DFT results

Mo2NiRu (Pmm2) by DFT-r2SCAN => DOS within ~0.2 eV of EF 0.977 states/eV per atom, Fermi-surface average of vF 3.598 10⁵ m/s, direction-averaged Drude plasma frequency 5.605 eV, mean ρ0 × λ over crystal directions 6.960 10⁻¹⁶ Ω m², energy relative to the P4/mmm phase 62.94 meV per atom
CNbV (R3m) by HISS+SOC => DOS within ~0.2 eV of EF 0.336 states/eV per atom, Fermi-surface average of vF 2.717 10⁵ m/s
Sc3Cu2Zn3 (P-62m) by DFT-HSE06 => DOS within ~0.2 eV of EF 0.651 states/eV per atom
Cu6PdRh (P4/mmm) by DFT (LDA) (remark: doubtful) => DOS within ~0.2 eV of EF 0.697 states/eV per atom
CGeSn2 (P63mc), -3.6% (10-10) biaxial strain by DFT-r2SCAN => DOS within ~0.2 eV of EF 0.147 states/eV per atom, strain energy 30.36 meV per atom, average in-plane stress (tensile positive) -6.381 GPa
AlIn2S2Te2 (Cm) by DFT-r2SCAN => DOS within ~0.2 eV of EF 0.261 states/eV per atom
AlCu2Pt (P2/m) by DFT (LDA) => DOS within ~0.2 eV of EF 0.322 states/eV per atom, Fermi-surface average of vF 6.735 10⁵ m/s
Ge2PV6 (P-62m) by DFT-PBEsol => DOS within ~0.2 eV of EF 1.031 states/eV per atom, G_Hill 87.33 GPa, E_VRH 228.3 GPa, C11 326.6 GPa, C12 155.4 GPa, C13 132.6 GPa
FeMn2 (C2/c) by PBEsol+SOC => DOS within ~0.2 eV of EF 1.097 states/eV per atom
Ba3Li2Zn (P4/mmm) by optB86b-vdW => DOS within ~0.2 eV of EF 1.165 states/eV per atom
Sr2AgGa (P4/mmm) by DFT-HSE06 (remark: doubtful) => DOS within ~0.2 eV of EF 0.729 states/eV per atom, Fermi-surface average of vF 4.517 10⁵ m/s
NdCu2Ge2 (I4/mmm) by PBEsol+SOC => DOS within ~0.2 eV of EF 1.171 states/eV per atom, max. atomic spin moment ms 2.977 Bohr magnetons, magnitude of the largest atomic orbital magnetic moment 2.191 Bohr magnetons
BiCuOPd (P4/nmm) by WC => DOS within ~0.2 eV of EF 0.517 states/eV per atom
Mg2NSnY (P4/mmm) by DFT (LDA) => DOS within ~0.2 eV of EF 0.104 states/eV per atom
BaCdRh2 (R-3m) by DFT-r2SCAN => DOS within ~0.2 eV of EF 0.527 states/eV per atom
B2Fe2Tb (I4/mmm) by HSE12 => DOS within ~0.2 eV of EF 0.551 states/eV per atom, DOS spin polarization near EF -59.29 %, max. atomic spin moment ms 6.021 Bohr magnetons
AlNi2Pd (P4/mmm), under uniaxial strain of -1.5% in the [001] direction by WC => DOS within ~0.2 eV of EF 1.012 states/eV per atom, Fermi-surface average of vF 2.460 10⁵ m/s, DOS spin polarization near EF -22.15 %, max. atomic spin moment ms 0.205 Bohr magnetons
La2AlSi2 (Immm), on the lattice of La2InSi2 by r2SCAN+D3(BJ) => DOS within ~0.2 eV of EF 0.673 states/eV per atom
HfPtZr (P4/nmm) by MS2 => DOS within ~0.2 eV of EF 0.528 states/eV per atom
Cu3Al5 (Cmm2) by SOGGA (remark: doubtful) => DOS within ~0.2 eV of EF 0.313 states/eV per atom
CaCuGe2Ru (I-4m2) by DFT-HSE06 => DOS within ~0.2 eV of EF 0.467 states/eV per atom, G_Hill 49.44 GPa, E_VRH 127.1 GPa, C11 158.5 GPa, C12 58.96 GPa, C13 74.99 GPa
ReO3-type F3Ti by DFT-PBEsol => DOS within ~0.2 eV of EF 0.539 states/eV per atom, Fermi-surface average of vF 2.654 10⁵ m/s, DOS spin polarization near EF 99.03 %, max. atomic spin moment ms 0.771 Bohr magnetons
Ca2Cu2In (Immm) by DFT-HSE06 => DOS within ~0.2 eV of EF 0.317 states/eV per atom
Ag2In2SSe3 (Pm), +2% [010] uniaxial strain, lateral dimensions fixed by optB86b-vdW => DOS within ~0.2 eV of EF 0.059 states/eV per atom